Calculated properties

Formula; Space group; Method; Elastic constant (C24) [GPa]; Elastic constant (C25) [GPa]; Elastic constant (C26) [GPa]; Elastic constant (C34) [GPa]; Elastic constant (C35) [GPa]; Elastic constant (C36) [GPa]
Fe7Sb10O18Br8; P-1; r2SCAN+U+rVV10; 2.6; -5.5; 15.7; 5.8; -15.3; 5.5